| formula | space group | method | bulk modulus B [GPa] |
|---|---|---|---|
| Lu2MoO6 | I-42m | r2SCAN meta-GGA | 144 |
| Au2Sr3As4 | C2/m | r2SCAN+rVV10 | 57 |
| ZrLaBaN3 | P21/m | r2SCAN meta-GGA | 107 |
| PtGaO4 | I41md | r2SCAN meta-GGA | 233 |
| TiCaSb2 | R-3m | r2SCAN+rVV10 | 61 |
| Ir6TaSc | P4/mmm | r2SCAN meta-GGA | 301 |
| IrFe3 | Immm | r2SCAN meta-GGA | 213 |
| InPtPd2 | P4/mmm | r2SCAN meta-GGA | 180 |
| C16H28Cl2N4PdS2 | P-1 | r2SCAN+rVV10 | 12 |
| Zn6Mn2Ge | C2/m | r2SCAN meta-GGA | 87 |
| Y4LaSe5 | R-3m | r2SCAN meta-GGA | 81 |
| Tl3AsS4 fangite | - | r2SCAN+rVV10 | 23 |